MnCoSn4 [I422] by MACE-MPA-0 (machine-learned potential) => average volume per atom 19.5 Å3/atom